When the Ca_Al–Mg_Al center in wurtzite aluminium nitride (charge -1, spin 1/2, about Cs symmetry, nucleus: N with 2 Al at 1.86 Å, 1 Mg at 2.08 Å and 1 Ca at 2.19 Å, with the most spin) is calculated with HSE06, the ¹⁴N principal hyperfine coupling constant (smallest in magnitude) is -14.9 MHz, the intermediate-magnitude principal value of the ¹⁴N hyperfine tensor is -15.3 MHz, the largest-magnitude principal component of the nitrogen-14 hyperfine interaction is 94.1 MHz and the core polarisation term of the ¹⁴N isotropic HFCC is -36.1 MHz. When Fe on Ga's site next to S on N's site in wurtzite GaN (P63mc) (charge +1, spin 5/2, about C3v symmetry, nucleus: N with 1 Fe at 1.93 Å and 3 Ga at 1.94 to 1.96 Å, 1.93 Å from the atom with the most spin, mean of 3 alike) is calculated with HSE06, the ¹⁴N principal hyperfine coupling constant (smallest in magnitude) is 3.03 MHz, the intermediate-magnitude principal value of the ¹⁴N hyperfine tensor is 3.26 MHz, the largest-magnitude principal component of the nitrogen-14 hyperfine interaction is 5.81 MHz and the core polarisation term of the ¹⁴N isotropic HFCC is -1.75 MHz.